Task: estimate the r2SCAN result for CaAsP [Pna21] (remark: doubtful).
Answer: orientationally averaged effective hole mass (harmonic average) 2.895 m₀